ordered Si₀.₅Sn₀.₅ in R3m, #160 by PBEsol (remark: without LO-TO splitting) => highest-frequency Γ mode without LO–TO splitting 346 cm⁻¹
Rb₂Ag₂ThO₄ in C2/m, #12 by r2SCAN (remark: without LO-TO splitting) => highest-frequency Γ mode without LO–TO splitting 624 cm⁻¹
ordered In₀.₅Al₀.₅Sb in P4̄m2, #115, -1.6% (001) biaxial strain by r2SCAN (remark: without LO-TO splitting) => highest-frequency Γ mode without LO–TO splitting 331 cm⁻¹
P₂Se in P2₁/m, #11 by PET-MAD-S 1.6+D3(BJ) (machine-learned potential) (remark: without LO-TO splitting) => highest-frequency Γ mode without LO–TO splitting 418 cm⁻¹
ordered Hf₀.₅Zr₀.₅Ga in Amm2, #38 by PBEsol (remark: without LO-TO splitting) => highest-frequency Γ mode without LO–TO splitting 257 cm⁻¹
Cu2CdSiSeTe3 in Cm, -2% uniaxial strain along [100] by PBEsol (remark: without LO-TO splitting) => highest-frequency Γ mode without LO–TO splitting 368 cm⁻¹
Ba₂SrH₃O₃Br₃ in R3, #146, under uniaxial strain of -1% in the [112̄0] direction by r2SCAN (remark: without LO-TO splitting) => highest-frequency Γ mode without LO–TO splitting 3734 cm⁻¹
B2 RhIn, -1% (001) biaxial strain by PBEsol (remark: without LO-TO splitting) => highest-frequency Γ mode without LO–TO splitting 181 cm⁻¹
β-AlPt by PBEsol (remark: without LO-TO splitting) => highest-frequency Γ mode without LO–TO splitting 225 cm⁻¹
ordered Hg₀.₄Zn₀.₆Se₀.₈Te₀.₂ in R3m, #160, +1% biaxial (0001) strain at constant perpendicular cell length by SevenNet-l3i5+D3(BJ) (machine-learned potential) (remark: without LO-TO splitting) => highest-frequency Γ mode without LO–TO splitting 209 cm⁻¹
Ti₄Ni₃Cu in Pmmm, #47 by PBEsol (remark: without LO-TO splitting) => highest-frequency Γ mode without LO–TO splitting 281 cm⁻¹
ordered Hg₀.₄Zn₀.₆Se₀.₄Te₀.₆ in R3m, #160 by Stillinger-Weber (force field) (remark: without LO-TO splitting) => highest-frequency Γ mode without LO–TO splitting 302 cm⁻¹
germanium ditelluride in Fdd2, #43, -1.5% (001) biaxial strain by PBEsol (remark: without LO-TO splitting) => highest-frequency Γ mode without LO–TO splitting 254 cm⁻¹
Ti₂ZnGa₅ in Cmmm, #65 by PET-MAD-S 1.6 (machine-learned potential) (remark: without LO-TO splitting) => highest-frequency Γ mode without LO–TO splitting 266 cm⁻¹
ordered Al₁.₅Ga₀.₅CO in Fmm2, #42, under uniaxial strain of +1.6% in the [010] direction, other dimensions fixed by PBEsol (remark: without LO-TO splitting) => highest-frequency Γ mode without LO–TO splitting 797 cm⁻¹
SrAu in R3̄m, #166 by vdW-DF-C09 (remark: without LO-TO splitting) => highest-frequency Γ mode without LO–TO splitting 144 cm⁻¹
Al₂GaB₂P₅ in Cm, #8, under uniaxial strain of +4.5% in the [010] direction by PET-OMAD-S (machine-learned potential) (remark: without LO-TO splitting) => highest-frequency Γ mode without LO–TO splitting 687 cm⁻¹
monoclinic hafnium oxide, +2% (010) biaxial strain by PBEsol (remark: without LO-TO splitting) => highest-frequency Γ mode without LO–TO splitting 759 cm⁻¹; vs observed: unstrained HfO2 (monoclinic, P21/c): highest zone-centre phonon 774 cm⁻¹ (highest Raman-active mode, Raman spectroscopy)
ordered CdS₀.₂₅Se₀.₇₅ in R3m, #160, +2% biaxial (0001) strain at constant perpendicular cell length by r2SCAN (remark: without LO-TO splitting) => highest-frequency Γ mode without LO–TO splitting 262 cm⁻¹
CrAu₃ in Pm3̄m, #221 by SevenNet-l3i5 (machine-learned potential) (remark: without LO-TO splitting) => highest-frequency Γ mode without LO–TO splitting 114 cm⁻¹
ordered AlP₀.₄As₀.₆ in I4̄m2, #119 by r2SCAN (remark: without LO-TO splitting) => highest-frequency Γ mode without LO–TO splitting 451 cm⁻¹
CaYIrRh₃ in R3m, #160 by PBEsol (remark: without LO-TO splitting) => highest-frequency Γ mode without LO–TO splitting 264 cm⁻¹
ordered Hf₀.₅Ti₀.₅SiO₄ in C222, #21, under uniaxial strain of -0.75% in the [010] direction by r2SCAN (remark: without LO-TO splitting) => highest-frequency Γ mode without LO–TO splitting 913 cm⁻¹
Ir₂Cu₂Pt in C2/m, #12 by LDA (remark: without LO-TO splitting) => highest-frequency Γ mode without LO–TO splitting 260 cm⁻¹
KLiMgSe₂ in I4̄m2, #119 by vdW-DF-cx (remark: without LO-TO splitting) => highest-frequency Γ mode without LO–TO splitting 384 cm⁻¹
Ga₂GeSb₂Te₇ in P3̄m1, #164, at the lattice parameters of Sc₂GeSb₂Te₇ by rVV10 (remark: without LO-TO splitting) => highest-frequency Γ mode without LO–TO splitting 165 cm⁻¹
AgIr₇ in P4/mmm, #123, -0.5% (110) biaxial strain by r2SCAN (remark: without LO-TO splitting) => highest-frequency Γ mode without LO–TO splitting 206 cm⁻¹
MgZrPdCu in F4̄3m, #216 by PET-OMat-S (machine-learned potential) (remark: without LO-TO splitting) => highest-frequency Γ mode without LO–TO splitting 256 cm⁻¹
AuGaSiSe₄ in I4̄, #82 by PBEsol (remark: without LO-TO splitting) => highest-frequency Γ mode without LO–TO splitting 405 cm⁻¹
Ca₃MgO in Pm3̄m, #221 by LDA (remark: without LO-TO splitting) => highest-frequency Γ mode without LO–TO splitting 261 cm⁻¹
NiSe2 in P-3m1, -1.2% biaxial strain in the (0001) plane by r2SCAN+D3(BJ) (remark: without LO-TO splitting) => highest-frequency Γ mode without LO–TO splitting 284 cm⁻¹
Ge₃Pb₃C₂ in Cm, #8 by r2SCAN (remark: without LO-TO splitting) => highest-frequency Γ mode without LO–TO splitting 625 cm⁻¹